First-principles data

With r²SCAN, we obtain for ScTaFeRu [F-43m] an interband contribution to ε_2 at 3 eV of 25 and an interband contribution to ε_2 at 5 eV of 13.